Calculated properties

La₂Hf₂O₇(110) deposited on LiO(11-20) by r2SCAN+rVV10 with HSE06 band edges -> valence band offset ΔEv (positive if lower in LiO) -0.91 eV, conduction band offset ΔEc (positive if lower in LiO) 0.63 eV
PdSb₂ on top of GaAs(001) by r2SCAN with HSE06 band edges (remark: this method failed its lab check) -> Schottky barrier to the conduction band 0.89 eV, Schottky barrier to the valence band 0.34 eV
Sn(100) grown on RuO₂(100) by r2SCAN+rVV10 -> work of separation 1.29 J/m^2, shortest interatomic distance across the interface 2.09 Å, CPD -1.68 eV
cubic CdS(110) deposited on Bi₂Sn₂O₇(110) by r2SCAN+rVV10 with HSE06 band edges -> valence band offset ΔEv (positive if lower in Bi₂Sn₂O₇) 0.96 eV
P63/mmc MoTe2(0001) on Fm-3m Li2O(111) by r2SCAN+rVV10 -> work of separation 0.31 J/m^2, shortest interatomic distance across the interface 3.00 Å, interface dipole 0.53 eV
TiO₂(112) [I4₁/amd] deposited on SrTiO₃(100) by hybrid DFT (HSE06) (remark: this method missed its lab check) -> valence band offset ΔEv (positive if lower in SrTiO₃) -0.36 eV, conduction band offset ΔEc (positive if lower in SrTiO₃) -0.10 eV; vs expt.: the interface of SrTiO3 with TiO2 (anatase): valence band offset = 0.2 eV (TiO2's edge is the higher)
Yb on top of O-terminated diamond(110) by r2SCAN with HSE06 band edges (remark: this method failed its lab check) -> Schottky barrier to the conduction band 3.62 eV, Schottky barrier to the valence band 1.68 eV
CoAl(111) grown on Sc₅Si₃(0001) by r2SCAN+rVV10 -> work of separation 4.12 J/m^2, shortest interatomic distance across the interface 2.20 Å, CPD 0.27 eV
S impurity on a mixed (Ge,Si) site at the interface between Ti₅Si₃(0001) and Si₀.₅Ge₀.₅(111), 0.63×10¹⁴ atoms/cm² by DFT (r2SCAN) (remark: another sort of site lies lower; an idealized interface; this method failed its lab check) -> change in electron barrier height upon doping -0.01 eV
crystalline Mo3TaN4 on amorphous Al2O3 with 2 O/nm² between them by DFT (r2SCAN) (remark: a learned potential made the glass; this method failed its lab check) -> WF_eff 4.177 eV
AlAs₀.₈₁₂₅P₀.₁₈₇₅/Ge on Ge(110) by HSE06+SOC -> valence band offset ΔEv (positive if lower in Ge) -1.339 eV, theoretical band gap of AlAs₀.₈₁₂₅P₀.₁₈₇₅ 1.987 eV, theoretical band gap of Ge 0.716 eV
ZrSi₂(021) grown on BaMgF₄(010) by r2SCAN+rVV10 -> shortest interatomic distance across the interface 2.48 Å, interface dipole 0.64 eV
WRh₃ on top of 3C-SiC(001) by DFT (r2SCAN) -> γ_int 1.39 J/m^2
Ru₂Si on top of 3C-SiC(110) by r2SCAN with HSE06 band edges (remark: this method failed its lab check) -> Schottky barrier to the conduction band 0.76 eV, Schottky barrier to the valence band 1.46 eV
TiSb on top of 4H-SiC(0001) by r2SCAN with HSE06 band edges (remark: this method failed its lab check) -> Schottky barrier to the conduction band 1.01 eV, Schottky barrier to the valence band 2.13 eV
LuNbO₄(110) grown on SrSe(100) by r2SCAN+rVV10 -> work of separation 0.96 J/m^2, shortest interatomic distance across the interface 2.47 Å, interface dipole -0.54 eV
InSb(110) deposited on CdZnTe₂(100) [zincblende (110)] by hybrid DFT (HSE06) (remark: not checked against measurements) -> valence band offset ΔEv (positive if lower in CdZnTe₂) 0.77 eV, conduction band offset ΔEc (positive if lower in CdZnTe₂) -0.67 eV
Al substituting for Si at the C54-TiSi₂(311)/Si(111) interface, 1.3×10¹⁴ atoms/cm² by DFT (r2SCAN) (remark: an idealized interface; this method failed its lab check) -> n-type Schottky barrier height 0.40 eV, ΦBp 0.38 eV
amorphous La0.9Al0.1O1.5 on GaN by dielectric-dependent PBE0 (remark: a learned potential made the glass) -> theoretical Eg of the dielectric 5.279 eV
NbRh on top of SiGe(110) by DFT (r2SCAN) -> γ_int 0.07 J/m^2
amorphous Al0.6Sc0.4O1.5 on InGaAs2 by dielectric-dependent PBE0 (remark: a learned potential made the glass; this method failed its lab check) -> theoretical Eg of the dielectric 6.516 eV
tetragonal ZrO₂(001) grown on Cu₃TaSe₄(100) by r2SCAN+rVV10 -> shortest interatomic distance across the interface 2.08 Å
Cu(100)–ML PtSe₂ interface by r2SCAN+rVV10 -> ideal work of separation (unrelaxed) 1.271 J/m^2, interfacial spacing 2.232 Å, contact work function 4.683 eV, vacuum-level shift ΔE_vac upon sheet adsorption 0.220 eV
Ir(001) on LaAlO3(10−14) (rhombohedral perovskite structure) by r2SCAN+rVV10 -> interfacial separation 2.00 Å
AlAs₀.₈₁₂₅Sb₀.₁₈₇₅/In₀.₅₆₂₅Ga₀.₄₃₇₅P on GaP₀.₅₆₂₅Sb₀.₄₃₇₅(001) by HSE06+SOC -> conduction band offset ΔEc (positive if lower in AlAs₀.₈₁₂₅Sb₀.₁₈₇₅) -0.118 eV, valence band offset ΔEv (positive if lower in In₀.₅₆₂₅Ga₀.₄₃₇₅P) 0.199 eV, theoretical band gap of AlAs₀.₈₁₂₅Sb₀.₁₈₇₅ 1.648 eV, theoretical band gap of In₀.₅₆₂₅Ga₀.₄₃₇₅P 1.729 eV
In in place of Si at the interface of Er3Si5(0001) on Si(111), 1.3×10¹⁴ per cm² by DFT (r2SCAN) (remark: an idealized interface; this method failed its lab check) -> n-type Schottky barrier height 0.29 eV, ΦBp 0.49 eV
Mo₃Si on top of Si(001), with H segregated at the interface by DFT (r2SCAN) -> γ_int 1.39 J/m^2
In₀.₁₂₅Ga₀.₈₇₅N/Al₀.₄₃₇₅Ga₀.₅₆₂₅N on GaN(0001) by HSE06+SOC -> conduction band offset ΔEc (positive if lower in In₀.₁₂₅Ga₀.₈₇₅N) 0.841 eV, theoretical band gap of In₀.₁₂₅Ga₀.₈₇₅N 2.746 eV, theoretical band gap of Al₀.₄₃₇₅Ga₀.₅₆₂₅N 4.003 eV
CsS(010) grown on Te₄O₉(0001) by r2SCAN+rVV10 -> work of separation 0.36 J/m^2, shortest interatomic distance across the interface 2.76 Å, interface dipole -0.18 eV
Ge/Al₀.₁₈₇₅Ga₀.₈₁₂₅As₀.₅₆₂₅P₀.₄₃₇₅ on GaAs(110) by HSE06+SOC (remark: this method failed a lab check: barrier for electrons) -> conduction band offset ΔEc (positive if lower in Ge) 0.244 eV
monolayer BiOCl on Sb(0001) by r2SCAN+rVV10 -> ideal work of separation (unrelaxed) 0.252 J/m^2, interfacial spacing 2.994 Å, contact work function 4.480 eV, vacuum-level shift ΔE_vac upon sheet adsorption 0.163 eV
In₀.₀₆₂₅Ga₀.₉₃₇₅N/Al₀.₅₆₂₅Ga₀.₄₃₇₅N on GaN(0001) by HSE06+SOC (remark: this method failed a lab check: barrier for holes) -> valence band offset ΔEv (positive if lower in Al₀.₅₆₂₅Ga₀.₄₃₇₅N) 0.429 eV